First-principles data

We ran optB88-vdW//rev-vdW-DF2 on Rh(EtCp)(CO) adsorbed on Rh(111) (remark: the same calculation in rev-vdW-DF2 missed its lab check) and found that its formation energy (against Rh(s), CH4(g), H2O(g) and H2(g)) is 6.51 eV.
We ran r2SCAN on Si on Ge's site next to interstitial H in diamond-cubic Ge (Fd-3m) (at the measured lattice, charge -1, C3v symmetry, atom: the defect's H, with 1 Si as neighbours) (remark: the cell may be too small) and found that its single-atom (Einstein) wavenumber (stiffest axis, with all other atoms held) is 1623 cm-1, its single-atom (Einstein) wavenumber (middle axis, with all other atoms held) is 815 cm-1 and its single-atom (Einstein) wavenumber (softest axis, with all other atoms held) is 813 cm-1.
We ran r²SCAN-D4//PBE0-D3(BJ) on the gas-phase reaction Ru(chd)(CO)3 → Ru(chd)(CO)2 + CO (chd: 1,3-cyclohexadiene) (remark: this method missed its lab check) and found that its bond dissociation enthalpy at 298 K is 182.0 kJ/mol.
We ran scalar-relativistic ωB97M-V on a free pair of neutral germanium and indium atoms (lowest-energy state found, zero impact parameter, as a function of c.m. collision energy) (remark: not checked against measurements) and found that its distance of closest approach (at 1 eV) is 1.991 Å, its distance of closest approach (at 3 eV) is 1.860 Å, its distance of closest approach (at 10 eV) is 1.634 Å, its distance of closest approach (at 30 eV) is 1.389 Å, its distance of closest approach (at 100 eV) is 1.120 Å and its distance of closest approach (at 300 eV) is 0.890 Å.